First-principles data

Crystal	Symmetry	Theory	Luminous transmittance T$_{lum}$ for a 10 nm thin film [%]	Spectral extent of optical hyperbolicity [eV]	avg. Im ε$_{inter}$ for λ from 800 to 2500 nm
Li2Ca3N6	Pmma	r2SCAN	69	0.68	17